Computed values

When RbAuPo2 (P4/mbm) is calculated with r2SCAN+rVV10, the nearest-neighbour Au–Po distance is 2.77 angstrom and the nearest-neighbour Rb–Po distance is 3.80 angstrom.
When Ga1 La1 Mg1 Pt2 (#119) is calculated with r2SCAN meta-GGA, the nearest-neighbour Mg–Pt distance is 2.63 angstrom, the nearest-neighbour Pt–Ga distance is 2.63 angstrom and the nearest-neighbour La–Pt distance is 3.21 angstrom.
We ran r2SCAN+rVV10 on Cl6 Cs3 Rh1 (#12) and found that its nearest-neighbour Rh–Cl distance is 2.35 angstrom and its nearest-neighbour Cs–Cl distance is 3.23 angstrom.
We ran r2SCAN meta-GGA on In2 O5 Ra2 (#46) and found that its nearest-neighbour In–O distance is 2.05 angstrom and its nearest-neighbour Ra–O distance is 2.73 angstrom.
We ran r2SCAN meta-GGA on SrNi2In3 (Cmcm) and found that its nearest-neighbour Ni–In distance is 2.55 angstrom and its nearest-neighbour Sr–In distance is 3.36 angstrom.
We ran r2SCAN+rVV10 on C6H8MnO4 (#15) and found that its nearest-neighbour H–C distance is 1.09 angstrom, its nearest-neighbour C–O distance is 1.26 angstrom and its nearest-neighbour Mn–O distance is 2.09 angstrom.
We ran r2SCAN+rVV10 on Ca3 Cl8 Pb1 (#166) and found that its nearest-neighbour Ca–Cl distance is 2.74 angstrom and its nearest-neighbour Pb–Cl distance is 2.88 angstrom.
We ran r2SCAN meta-GGA on CaAgZn2 (Cmcm) and found that its Zn–Zn nearest-neighbor distance is 2.53 angstrom, its nearest-neighbour Ag–Zn distance is 2.73 angstrom and its nearest-neighbour Ca–Ag distance is 2.98 angstrom.
When Ca2Co3Ga9 (C2/c) is calculated with r2SCAN meta-GGA, the nearest-neighbour Co–Ga distance is 2.47 angstrom and the nearest-neighbour Ca–Ga distance is 2.96 angstrom.
We ran r2SCAN meta-GGA on Y3Sc7Rh4 (C2/m) and found that its nearest-neighbour Sc–Rh distance is 2.60 angstrom and its nearest-neighbour Y–Rh distance is 3.00 angstrom.
When Zr3ZnN (Pm-3m) is calculated with r2SCAN meta-GGA, the nearest-neighbour Zr–N distance is 2.22 angstrom and the nearest-neighbour Zr–Zn distance is 3.14 angstrom.
We ran r2SCAN+rVV10 on Al2 Se4 Zn1 (#6) and found that its nearest-neighbour Al–Se distance is 2.30 angstrom and its nearest-neighbour Zn–Se distance is 2.43 angstrom.